Computed values

[r2SCAN] amorphous InGaZnO4 (cooled at 3 K/ps), In atom (neighbours O at 2.06, 2.15, 2.23, 2.25, 2.27 and 2.33 Å; nearest metal Ga at 2.96 Å; 2.87 Å from the defect) at interstitial H (charge 0; as H on metal; nearest metals Zn at 1.7 Å, Ga at 2.2 Å, Ga at 2.7 Å, In at 2.9 Å and Zn at 3.2 Å) (remark: a learned potential made the glass; this method's Ga and In couplings were 30 to 70% too small in two measured radicals; the isotropic part lacks core polarization; this form is never the stable one in HSE06): isotropic hyperfine constant A_iso of ¹¹⁵In = -40.8 MHz, principal ¹¹⁵In hyperfine coupling constant of least magnitude = -39.6 MHz, intermediate-magnitude principal value of the ¹¹⁵In hyperfine tensor = -40.5 MHz, A_max(¹¹⁵In) (hyperfine principal value of largest magnitude) = -42.3 MHz